Simulation summary

LAK on r²SCAN geometries gives a Ga atom (bonded to 4 O at 1.84 to 1.86 Å) in amorphous phase of In-Ga-Zn-O with 2:2:1 cation stoichiometry (defect-free, quenched sample 8) (remark: such values missed their lab check; a learned potential made the glass) a nuclear quadrupole coupling constant C_Q of ⁷¹Ga of 13.6 MHz.

DFT (r2SCAN) gives a Ga atom (bonded to 4 O; 2.61 Å from the defect) at an O vacancy (charge 0; the missing O was bonded to 2 Ga and 1 Zn; nearest metals Zn at 1.4 Å, Ga at 1.6 Å, Ga at 2.6 Å, Ga at 3.2 Å and Zn at 3.5 Å) in a-InGaZnO₄ model prepared by cooling at 3 K/ps (remark: such values missed their lab check; a learned potential made the glass) a nuclear quadrupole coupling constant C_Q of ⁷¹Ga of 24.8 MHz and an electric field gradient asymmetry parameter of 0.75.

HSE06 on r²SCAN geometries predicts that a Ga atom (bonded to 4 O; 3.98 Å from the defect) at an O vacancy (charge 0; the missing O was bonded to 3 Ga; nearest metals Ga at 1.6 Å, Ga at 1.7 Å, Ga at 2.4 Å, Ga at 2.8 Å and Zn at 3.1 Å) in amorphous Ga-Zn oxide (Ga:Zn = 2:1) (remark: such values missed their lab check; a learned potential made the glass; includes a lasting rearrangement of the glass) has a nuclear quadrupole coupling constant C_Q of ⁷¹Ga of 22.9 MHz.

DFT (r2SCAN) gives a Ga atom (bonded to 5 O; 2.67 Å from the defect) at an O vacancy holding one H (charge +1; as H on metal; the missing O was bonded to 1 In and 2 Ga; nearest metals Ga at 2.1 Å, In at 2.3 Å, Ga at 2.7 Å, Ga at 3.3 Å and In at 3.5 Å) in amorphous In-Ga mixed oxide with a molar In-to-Ga ratio of 3:1 (remark: such values missed their lab check; a learned potential made the glass) a nuclear quadrupole coupling constant C_Q of ⁷¹Ga of 33.9 MHz and an electric field gradient asymmetry parameter of 0.28.

DFT (r2SCAN) predicts that a Ga atom (bonded to 4 O; 3.53 Å from the defect) at an O vacancy (charge +2; the missing O was bonded to 1 In and 2 Ga; nearest metals Ga at 2.4 Å, In at 2.5 Å, Ga at 2.9 Å, Ga at 2.9 Å and Ga at 3.3 Å) in amorphous phase of In-Ga-Zn-O with 1:4:1 cation stoichiometry (remark: such values missed their lab check; a learned potential made the glass) has a nuclear quadrupole coupling constant C_Q of ⁷¹Ga of 21.2 MHz and an electric field gradient asymmetry parameter of 0.15.

DFT (r2SCAN) predicts that a Ga atom (bonded to 4 O; 2.97 Å from the defect) at interstitial H (charge -1; as a hydroxyl; nearest metals In at 2.5 Å, In at 2.6 Å, In at 2.8 Å, Zn at 2.8 Å and Ga at 3.0 Å) in amorphous phase of In-Ga-Zn-O with 1:1:2 cation stoichiometry (remark: such values missed their lab check; a learned potential made the glass; metals trap two of the electrons, and in HSE06 such forms are almost never as stable as charge +1; includes a lasting rearrangement of the glass) has a nuclear quadrupole coupling constant C_Q of ⁷¹Ga of -8.4 MHz and an electric field gradient asymmetry parameter of 0.27.

DFT (r2SCAN) gives a Ga atom (bonded to 4 O at 1.80 to 1.92 Å) in amorphous In-Ga-Zn oxide (In:Ga:Zn = 5:1:3) (defect-free, quenched sample 1) (remark: such values missed their lab check; a learned potential made the glass) a nuclear quadrupole coupling constant C_Q of ⁷¹Ga of -19.1 MHz and an electric field gradient asymmetry parameter of 0.32.

LAK on r²SCAN geometries predicts that a Ga atom (with a share of the trapped electrons; neighbours O at 1.84, 1.94 and 1.95 Å; nearest metal Ga at 2.49 Å; 1.6 Å from the defect) at an O vacancy (charge 0; the missing O was bonded to 3 Ga; nearest metals Ga at 1.6 Å, Ga at 1.6 Å, Ga at 1.9 Å, Ga at 3.4 Å and Ga at 3.5 Å) in amorphous Ga₂O₃ (remark: such values missed their lab check; a learned potential made the glass; the sign means little, as η is near 1) has a nuclear quadrupole coupling constant C_Q of ⁷¹Ga of -25.2 MHz and an electric field gradient asymmetry parameter of 0.89.

LAK on r²SCAN geometries gives a Ga atom (with a share of the trapped electrons; neighbours O at 1.84, 1.90 and 1.94 Å; nearest metal Ga at 2.55 Å; 4.61 Å from the defect) at an O vacancy holding one H (charge -1; as H on metal; the missing O was bonded to 3 Ga; nearest metals Ga at 2.1 Å, Ga at 2.2 Å, Ga at 2.3 Å, Ga at 3.1 Å and Ga at 3.7 Å) in amorphous In-Ga mixed oxide with a molar In-to-Ga ratio of 1:5 (remark: such values missed their lab check; a learned potential made the glass; metals trap two of the electrons, and in HSE06 such forms are almost never as stable as charge +1; includes a lasting rearrangement of the glass; the sign means little, as η is near 1) a nuclear quadrupole coupling constant C_Q of ⁷¹Ga of -18.4 MHz and an electric field gradient asymmetry parameter of 0.95.

DFT (r2SCAN) gives a Ga atom (bonded to 4 O; 2.79 Å from the defect) at interstitial H (charge -1; as a hydroxyl; nearest metals Zn at 2.5 Å, Zn at 2.6 Å, In at 2.6 Å, In at 2.8 Å and Ga at 2.8 Å) in amorphous phase of In-Ga-Zn-O with 2:1:1 cation stoichiometry (remark: such values missed their lab check; a learned potential made the glass; metals trap two of the electrons, and in HSE06 such forms are almost never as stable as charge +1; includes a lasting rearrangement of the glass) a nuclear quadrupole coupling constant C_Q of ⁷¹Ga of 25.8 MHz and an electric field gradient asymmetry parameter of 0.40.

LAK on r²SCAN geometries gives a Ga atom (bonded to 4 O; 2.53 Å from the defect) at an O vacancy holding one H (charge -1; as H on metal; the missing O was bonded to 3 In; nearest metals In at 1.5 Å, In at 2.2 Å, Ga at 2.5 Å, In at 2.7 Å and In at 3.5 Å) in amorphous phase of In-Ga-Zn-O with 3:1:2 cation stoichiometry (remark: such values missed their lab check; a learned potential made the glass; it may ionize in a larger cell; metals trap two of the electrons, and in HSE06 such forms are almost never as stable as charge +1; includes a lasting rearrangement of the glass) a nuclear quadrupole coupling constant C_Q of ⁷¹Ga of 28.2 MHz.

HSE06 on r²SCAN geometries predicts that a Ga atom (bonded to 4 O; 3.97 Å from the defect) at an O vacancy (charge +2; the missing O was bonded to 1 In, 1 Ga and 1 Zn; nearest metals Ga at 1.9 Å, In at 2.1 Å, Zn at 2.3 Å, Zn at 3.2 Å and Zn at 3.3 Å) in amorphous phase of In-Ga-Zn-O with 1:1:4 cation stoichiometry (remark: such values missed their lab check; a learned potential made the glass; includes a lasting rearrangement of the glass) has a nuclear quadrupole coupling constant C_Q of ⁷¹Ga of -15.0 MHz.